Computed values

surface reaction cyclo[C(CH2CH3)CH2CH2CH2CH2](ads) → cyclo[C(CH2CH3)CH2CH2CH2CH](ads) + H(ads) on Rh(111) | optB88-vdW//rev-vdW-DF2 (remark: the same calculation in rev-vdW-DF2 missed its lab check) | activation barrier from the adsorbed reactant 0.24 eV
the reaction TaCp(CO)* → Ta(Cp)* + CO* on Si-terminated TaSi2(10-12) | optB88-vdW//rev-vdW-DF2 (remark: the same calculation in rev-vdW-DF2 missed its lab check; the surface itself rearranges) | activation barrier from the adsorbed reactant 0.60 eV
dissociation of adsorbed CH3C(O)N into adsorbed CH3CO and N on Co(0001) | r²SCAN+rVV10//rev-vdW-DF2 (remark: the same calculation in rev-vdW-DF2 missed its lab check) | activation barrier from the adsorbed reactant 1.28 eV
dissociation of adsorbed CH2C(C)C(C)CH2O into adsorbed CH2C(C)C(C)CH2 and O on Ru(0001) | optB88-vdW//rev-vdW-DF2 (remark: the same calculation in rev-vdW-DF2 missed its lab check) | activation barrier from the adsorbed reactant 0.44 eV
dissociation of adsorbed SiH3F into adsorbed SiH2F and H on Mo(110) | r²SCAN+rVV10//rev-vdW-DF2 (remark: the same calculation in rev-vdW-DF2 missed its lab check; it probably has a faster way to split) | activation barrier from the adsorbed reactant 0.01 eV | energy of the transition state relative to the gas-phase reactant -2.83 eV
H atom transfer from adsorbed CH3CCH to the Al-terminated Al3Ti(110) surface, leaving CH3CC* | rev-vdW-DF2 (remark: this method missed its lab check) | activation barrier from the adsorbed reactant 0.95 eV | energy of the transition state relative to the gas-phase reactant -1.12 eV
the reaction CHCC* → CH* + C2* on Co/Si-terminated CoSi(100) | r²SCAN+rVV10//rev-vdW-DF2 (remark: the same calculation in rev-vdW-DF2 missed its lab check; the slab's lower magnetic state isn't used) | activation barrier from the adsorbed reactant 1.60 eV
decomposition of adsorbed SiH2I2 to adsorbed SiH2I and adsorbed I on the silicon-terminated (10-11) face of hexagonal MoSi2 | optB88-vdW//rev-vdW-DF2 (remark: the same calculation in rev-vdW-DF2 missed its lab check; the surface itself rearranges) | activation barrier from the adsorbed reactant 0.41 eV | energy of the transition state relative to the gas-phase reactant -0.32 eV
the reaction CH3CH(C)NCHC* → CH3C(C)NCHC* + H* on Ni(111) | r²SCAN+rVV10//rev-vdW-DF2 (remark: the same calculation in rev-vdW-DF2 missed its lab check) | activation barrier from the adsorbed reactant 0.48 eV
N–O bond scission in NO* to give N* and O* on CsCl-structured RuSi(110) with mixed Ru/Si termination | rev-vdW-DF2 (remark: this method missed its lab check) | activation barrier from the adsorbed reactant 0.66 eV
I atom transfer from adsorbed SiFI2 to the Si-terminated Mo3Si(110) surface, leaving SiFI* | optB88-vdW//rev-vdW-DF2 (remark: the same calculation in rev-vdW-DF2 missed its lab check) | activation barrier from the adsorbed reactant 0.23 eV
CH2NCH2(a) → CH2N(a) + CH2(a) at the Si-terminated NiSi2(111) surface | rev-vdW-DF2 (remark: this method missed its lab check) | activation barrier from the adsorbed reactant 1.48 eV
reaction IrCp(CO)2* → Ir(CO)2* + (Cp)* on Ir(111) | rev-vdW-DF2 (remark: this method missed its lab check) | activation barrier from the adsorbed reactant 0.41 eV | energy of the transition state relative to the gas-phase reactant -3.15 eV
Me-amd* + SiH2* formation from SiH2N(C(CH3)(NCH3))(CH3)* on (111)-oriented, Ni/Si-terminated NiSi, Me-amd: N,N'-dimethylacetamidinate | RPBE//rev-vdW-DF2 | activation barrier from the adsorbed reactant 0.61 eV
the reaction AlH3(N(CH3)3)* → AlH2(N(CH3)3)* + H* on Al/Ni-terminated NiAl(110) precovered with 12.8 Al per nm², 0.94 nm² cell | RPBE//rev-vdW-DF2 | activation barrier from the adsorbed reactant 0.25 eV | energy of the transition state relative to the gas-phase reactant -0.16 eV | energy of the transition state less that on the clean surface, both relative to the gas 0.79 eV
CH3CH2CH2CH3(a) → CH3CH2CH2CH2(a) + H(a) on the Al-terminated (001) face of θ-CuAl2 | optB88-vdW//rev-vdW-DF2 (remark: the same calculation in rev-vdW-DF2 missed its lab check) | activation barrier from the adsorbed reactant 1.50 eV | energy of the transition state relative to the gas-phase reactant 1.06 eV